r²SCAN run on NbAl4 (Cm) finished: mean distance from Nb to its 10 nearest neighbours = 2.778 Å